Computed values

Task: estimate the PBEsol on rescaled r²SCAN geometries result for the bound P–vacancy pair, with the vacancy on the Si site, in tantalum disilicide (space group #180) (P adjacent to 5 Ta and 7 Si) (remark: not checked against measurements).
Answer: interstitial P–vacancy binding energy without zero-point correction (positive = attractive) 6.23 eV and zero-point-corrected vacancy binding energy E_bind of interstitial P (ZPE from r2SCAN, positive when binding is favorable) 6.25 eV

Q: What does r2SCAN meta-GGA give for P trapped at a vacancy of Ti in TiAl3 (space group I4/mmm) (P next to 3 Ti and 9 Al, one Al atom moved from its own site to a site of Ti) (remark: not checked against measurements)?
A: The interstitial P–vacancy binding energy without zero-point correction (positive = attractive) is 2.21 eV and the binding energy Eb between the vacancy and the P interstitial (zero-point vibrations included, positive if binding is favourable) is 2.22 eV.